DFT results

compound  case  theory  remark  result
amorphous Si3N4 with F and NH surface densities of 4.3 and 4.3 nm⁻², respectively  etch step (*N)2SiF2 + H(g) → (*N)SiF2• + *NH (H• breaking the Si-N back bond, from the N side; once the site has reacted with 1 HF), at a site with one Si that starts bonded to F at 1.58, F at 1.58, N at 1.72 and N at 1.74 Å, whose 1.74 Å bond breaks, 1.16 nm² cell  r2SCAN+rVV10  this method missed its lab check on barriers; a lower path may exist; its edge-sharing tetrahedra may be unusually reactive; one patch of a glass that a learned potential made; one site of one small amorphous model; semilocal DFT tends to lower or remove radicals' barriers; the surface is metastable, as it has a lower form  energy barrier from the adsorbed reactants to the transition state 1.28 eV; ΔETS vs. isolated reactants 1.16 eV; Ea (reverse) 1.56 eV; overall activation energy (maximum energy increase from any state to any subsequent state) 1.28 eV
bare (1-102) surface of α-Al2O3  etch step *OH + *OH → *O + H2O(g) (H2O forming from OH and a neighbouring OH; once the site has reacted with 2 HCl), 1.22 nm² cell  RPBE//r2SCAN+rVV10  not checked against measurements; the initial surface may have a lower form  activation barrier 1.28 eV; backward barrier from the surface-bound products 0.07 eV
H-covered Si(001)-2×1, strained by −3.0% in its plane  reaction H* + H* → H2(g) (recombinative desorption; both atoms leave one Si atom) with both atoms from the first of two neighbouring top atoms that aren't dimerised (SiH-H and SiH-H), 2.22 nm² cell  rev-vdW-DF2//r2SCAN+rVV10  r2SCAN+rVV10 missed its lab check on barriers  Ea, largest rise from a local minimum to a saddle point 1.84 eV; back-reaction barrier (largest minimum-to-saddle climb) 0.48 eV
α-cristobalite SiO2(101) with 4.9 Q3 silanols (single Si-OH) per nm²  reaction O-VO(OiPr)2* + H → O-VO(OiPr)(OCMe2)* + H2 (hydrogen abstraction by a radical; following O-H* + VO(OiPr)3 → O-VO(OiPr)2* + iPrOH; the grafted V is bonded to one O of the surface), 1.63 nm² cell  ωB97M-V//r2SCAN+rVV10  not checked against measurements  activation barrier from the adsorbed state 0.12 eV; energy of the transition state above the separated reactants 0.27 eV; backward barrier from the adsorbed products 2.14 eV; ΔE‡_overall, largest rise from any state to a subsequent one, desorption step included 0.27 eV
H-terminated 4H-SiC(000-1) (one H per surface C atom)  etch step (*Si)CH3 + H(g) → *Si• + CH4(g) (H• breaking the last C-Si back bond, from the C side; once the site has reacted with 2 H2), 0.98 nm² cell  HSE06-D3(BJ)//r2SCAN+rVV10  this method missed its lab check on barriers; a lower path may exist; on the hexagonally stacked one of this polytype's two terraces; semilocal DFT tends to lower or remove radicals' barriers  energy barrier from the adsorbed reactants to the transition state 0.33 eV; ΔETS vs. isolated reactants 0.30 eV; ΔE_overall (maximum of later-state minus earlier-state energy, incl. desorption) 0.33 eV
H-terminated Ge(111) (one H per surface Ge atom)  etch step (*Ge)SiF3 → *GeF + SiF2(g) (SiF2 leaving), 1.25 nm² cell  rev-vdW-DF2//r2SCAN+rVV10  r2SCAN+rVV10 missed its lab check on barriers; the saddle may be that of another motion  activation barrier 2.47 eV; backward barrier from the surface-bound products 0.12 eV; ΔE_overall (maximum of later-state minus earlier-state energy, incl. desorption) 2.68 eV
Si0.5Ge0.5(100)-(2×1), with one Cl on each dimer atom  etch step (*Ge)(*Si)(*SiCl)GeCl + Cl(g) → (*Ge)(*SiCl)GeCl2 + *Si• (Cl• breaking the Ge-Si back bond, from the Ge side), at a site where one Ge atom starts bonded to Cl at 2.16, Si at 2.41, Si at 2.47, Ge at 2.44 Å, 1.22 nm² cell  rev-vdW-DF2//r2SCAN+rVV10  r2SCAN+rVV10 missed its lab check on barriers; its electronic state is in doubt; one random arrangement of the alloy; other bonds change too; semilocal DFT tends to lower or remove radicals' barriers; the saddle may be that of another motion  forward activation barrier from an intermediate state 0.29 eV; reverse barrier from an intermediate 1.31 eV; overall energy barrier (largest energy rise from any state to any later state) 0.29 eV